DFT results

At the rev-vdW-DF2 level, subsurface oxygen occupying an interstitial position in Pd(111) (5.0 O/nm² adlayer (3 per cell), weakest-bound atom placed in its most stable position 2.15 to 4.3 Å beneath the surface, all others adsorbed) shows a vertical offset of O above the highest atoms of the clean substrate of -3.69 Å, an O–Pd NN distance of 1.95 Å, a d(O–O) to the nearest other atom of the adlayer of 5.30 Å and a net charge on oxygen (Bader partitioning) of -0.69 e.

At the RPBE level, an adsorbed W monomer on C-modified Pt(111) (¼ ML C) (remark: the same calculation in r2SCAN+rVV10 missed its lab check on metal adatoms; the added element's arrangement is assumed) shows an E_ads (vs. isolated atom, negative = bound) of -5.669 eV.

At the hybrid DFT (HSE06) level, nitrogen on the oxygen site near the interface of a-HfO2 on a-InGaZn4O7 (interface 2, depth 0.8 Å into a-InGaZn4O7, CN(Hf) = 1, CN(In) = 1, CN(Zn) = 2) (remark: one site in one model) shows a net spin polarization N↑ − N↓ in charge state +3 of 0.00 μ_B, a distance from the N atom to its nearest bonded neighbor, O, in the +3 charge state of 1.412 Å and a Q(N) from IAO analysis, charge state +3 of -0.25 e.

According to harmonic transition-state theory on rev-vdW-DF2, the reaction Ni(CH2CHCH2)(Cp)* → Ni(Cp)* + CH2CHCH2* on Ni/Si-terminated NiSi(111) precovered with 4.3 I per nm² (periodic surface cell of 1.16 square nanometres) (remark: this method missed its lab check on clean surfaces' barriers; the layer rearranges into a higher form than its reference, and a lower one may exist; any barrier to entering the layer is left out; may be too fast, as any rise to the separated fragments isn't counted) has a log10 of the probability of reaction per impinging gas molecule at 300 °C, provided the layer does not block it of -8.5.

According to TASK on r²SCAN geometries, crystalline InGaZnO4 (R3m) at a substitutional Re doping level of 1.4×10²¹/cm³ (Zn-site fraction 11.1%) (Ga/Zn layered crystal (distinct Ga and Zn layers), neutral dopant superlattice, pristine r2SCAN lattice constants, dopant site symmetry 1, without spin-orbit coupling) (remark: not checked against measurements; another form is close in energy, and other methods may prefer it) has a calculated centroid of the third-lowest majority-spin gap impurity band relative to E_VBM of 1.86 eV, a calculated bottom of the third-lowest majority-spin impurity band in the gap (above the valence band edge) of 1.80 eV, a calculated top of the third-lowest majority-spin impurity band in the gap (above the valence band edge) of 1.88 eV, a band filling of the third-lowest majority-spin defect band in the gap of 100 %, a share on Re of the third-lowest majority-spin impurity band in the gap of 55 % and a share on Re's neighbors of the third-lowest majority-spin impurity band in the gap of 28 %.

According to DFT (r2SCAN), the F_O–La_Hf pair in HZO (HfZrO4) in Pc (-2 charge state, polar o-phase, Hf and Zr ordered on alternate (001) planes, O site with O–Zr = 2.04–2.16 Å (×2) and O–Hf = 2.13 Å (×1)) (remark: such values missed their lab check) has an initial-state ΔE_B(O 1s), defective minus perfect crystal, for a single atom 3.3 Å from the defect centre (lower signed value of 2 site types there) of -0.51 eV, an O 1s BE shift vs. defect-free bulk in the initial-state approximation (single atom 3.3 Å from the defect centre, higher-valued of 2 environments at this distance) of -0.34 eV, an O 1s binding energy shift relative to defect-free bulk in the initial-state approximation (single atom 3.4 Å from the defect centre) of -0.21 eV, an O 1s binding energy shift relative to defect-free bulk in the initial-state approximation (single atom 3.5 Å from the defect centre) of -0.28 eV, an initial-state ΔE_B(O 1s), defective minus perfect crystal, for a single atom 3.7 Å from the defect centre (lower signed value of 2 site types there) of -0.27 eV and an O 1s BE shift vs. defect-free bulk in the initial-state approximation (single atom 3.7 Å from the defect centre, higher-valued of 2 environments at this distance) of -0.02 eV.

According to PBEsol on HSE06 geometries, interstitial H (charge 0; spin moment 1 μB; 2.1 Å into the 4H-SiC from the interface at the C face (000-1) of 4H-SiC; nearest its centre are H at 0.0 Å, C at 1.1 Å and C at 1.9 Å) in a stack of nitrided SiO2/4H-SiC (polar faces) (remark: atoms' shifts narrowly missed their lab check; one small model of the interface) has an initial-state N 1s XPS shift produced by the defect at a single atomic site 3.3 Å from its center of -0.01 eV, an initial-state C 1s XPS shift produced by the defect at a single atomic site 3.3 Å from its center of 0.05 eV, an initial-state Si 2p XPS shift produced by the defect at a single atomic site 3.4 Å from its center of 0.12 eV and an initial-state Si 2p XPS shift produced by the defect at a single atomic site 3.5 Å from its center of 0.04 eV.

According to DFT (r2SCAN), Cu diffusion in fcc Rh along the Σ3 (111) symmetric tilt grain boundary with tilt axis [1-10] (remark: this method missed its lab check) has an activation energy for diffusion along [1-10] (including any defect formation energy) of 3.11 eV, an activation energy for diffusion along [11-2] (including any defect formation energy) of 3.11 eV, an activation energy in the easiest direction minus the bulk value of -0.33 eV and a Q_gb − Q_v + E_seg (minimum over directions, E_seg < 0 for segregation) of -0.43 eV.